Calculated properties

Compound, Symmetry, System, Method, Remark, Result
Nb3 S8 V1, Imm2, -, r²SCAN+D3(BJ), doubtful, net magnetic moment 0.29 μB/atom
Ge3 Si1, Pmc21, "(010) surface plane, hydrogen-terminated film, 6.9 Å thick", HSE06, -, calculated smallest direct gap 1.743 eV